Calculated properties

crystal, system, theory, remark, ⁶⁷Zn quadrupole coupling constant (C_Q) [MHz], EFG asymmetry parameter η
a-InGaZnO4, "Zn atom (bonded to 5 O; to 4 O without the defect; 3.78 Å from the defect) at interstitial H (charge -1; as a hydroxyl; nearest metals Zn at 2.3 Å, Ga at 2.4 Å, Zn at 2.6 Å, Ga at 2.7 Å and Zn at 2.7 Å)", r2SCAN meta-GGA, "such values missed their lab check; a learned potential made the glass; the structure isn't a minimum in HSE06; it may ionize in a larger cell; metals trap two of the electrons, and in HSE06 such forms are almost never as stable as charge +1; includes a lasting rearrangement of the glass", -20.7, 0.82